DFT results

When the reaction Ru(EtCp)2 → C14H17Ru* + H* (by C-H scission; Ru(EtCp)2 = bis(ethylcyclopentadienyl)ruthenium) at a full inhibitor layer of 1-octanethiol (bound by OctSH → C8H17S* + ½ H2; 5.7 per nm²) on clean (0001) facet of Ru (1.57 nm² supercell, gas pressure 10 Pa) is calculated with transition-state theory on r²SCAN+rVV10 (remark: not checked against measurements; from a constrained structure, not a true saddle; the final products' energy is unknown; the inhibitors move aside, over an unknown barrier; with estimated vibrations), the log10 of the net rate per site in s⁻¹, ignoring competing reactions (150 °C) is -94.9, the log10 of the net rate per site in s⁻¹, ignoring competing reactions (250 °C) is -77.1 and the log10 of the net rate per site in s⁻¹, ignoring competing reactions (350 °C) is -64.9. When the reaction [C6H5N]H* + Zr(NMe2)4 → [C6H5N]Zr(NMe2)3* + HNMe2 (Zr(NMe2)4 = tetrakis(dimethylamido)zirconium) at a full inhibitor layer of aniline (bound by aniline → C6H6N* + ½ H2; 2.7 per nm²) on bare W(110) (1.48 nm² cell) is calculated with r²SCAN+rVV10 (remark: not checked against measurements), the transition-state energy (relative to the separated reactants) is -0.13 eV, the activation barrier (from the adsorbed state) is 0.89 eV, the reaction energy (from the separated reactants to the adsorbed products) is -1.13 eV and the reaction energy (from the separated reactants to the separated products) is -0.68 eV. When the reaction O-H* + HfCp(OMe)3 → O-Hf(OMe)3* + CpH (HfCp(OMe)3 = (cyclopentadienyl)trimethoxohafnium) at a full inhibitor layer of aniline (bound by aniline + OH* → C6H6N* + H2O; 4.2 per nm²), less one molecule per cell, on a-HfO2 with an OH site density of 6.7 sites/nm² (1.19 nm² supercell) is calculated with r²SCAN+rVV10 (remark: not checked against measurements; a higher saddle may lie on the way; one patch of a glass that a learned potential made; the top may be a constrained point on the way into the layer), the transition-state energy (relative to the separated reactants) is -0.32 eV, the activation barrier (from the adsorbed state) is 0.67 eV and the shift of the transition-state energy by the inhibitor (inhibited less uninhibited surface, each at its best site) is 1.34 eV. We ran transition-state theory on rev-vdW-DF2//r²SCAN+rVV10 on Mo(CO)6 adsorbed on a full inhibitor layer of HCOOH (bound by HCOOH → CHO2* + ½ H2; 5.6 per nm²), less one molecule per cell, on bare TiN(100) (1.78 nm² cell) (remark: not checked against measurements; its electronic state is in doubt; with estimated vibrations) and found that its Arrhenius activation energy of molecular desorption (250 °C) is 0.72 eV, its log10 of the rate constant of molecular desorption in s⁻¹ (150 °C) is 10.3, its log10 of the rate constant of molecular desorption in s⁻¹ (250 °C) is 12.0 and its log10 of the rate constant of molecular desorption in s⁻¹ (350 °C) is 13.1. We ran transition-state theory on ωB97M-V//r²SCAN+rVV10 on the reaction O-[C3H9Si]* + Co(iPr-amd)2 → O-Co(iPr-amd)* + [C3H9Si]iPr-amd (Co(iPr-amd)2 = bis(N,N'-diisopropylacetamidinato)cobalt) at a full inhibitor layer of (dimethylamino)trimethylsilane (bound by SiMe3(NMe2) + H* → SiC3H9* + C2H7N; 0.7 per nm²) on methylated a-SiO2 (SiOCH model) with 2.8 Si-CH3 and 1.4 OH per nm² (1.45 nm² supercell, gas pressure 10 Pa) (remark: not checked against measurements; one patch of a glass that a learned potential made; the slab may have a lower form; with estimated vibrations) and found that its log10 of the rate constant of the reaction from the adsorbed state in s⁻¹ (250 °C) is -8.6. We ran optB88-vdW//r²SCAN+rVV10 on the reaction [C6H6N]* + MoCl5 → Cl* + [C6H6N]MoCl4* at a full inhibitor layer of aniline (bound by aniline → C6H6N* + ½ H2; 3.9 per nm²) on clean (100) facet of Cu (1.01 nm² supercell) (remark: not checked against measurements; the top may be a constrained point on the way into the layer) and found that its transition-state energy (relative to the separated reactants) is 0.84 eV.